Calculated properties

Mo(110), with half a layer of O in threefold hollows (2×1), surface Mo atom (bonded to H, O and 10 Mo; 1.1 Å below the adsorbate-free surface's top heavy atom) beside intact adsorbed SiH4, coverage 0.89 per nm² / r2SCAN ΔSCF on r2SCAN+rVV10 geometries (remark: its lab check passed, but had no case like this; at best metastable, as a reacted form is lower) / binding energy E_b of the molybdenum 3d5/2 level with respect to the Fermi energy after calibration to one experimental line 228.04 eV / molybdenum 3d5/2 core-electron binding energy shift (ΔCEBE) from the same level in the substrate 0.15 eV / initial-state part of BE(Mo 3d5/2) − BE(substrate Mo 3d5/2) 0.29 eV / relaxation contribution to the Mo 3d5/2 chemical shift with respect to the substrate peak -0.14 eV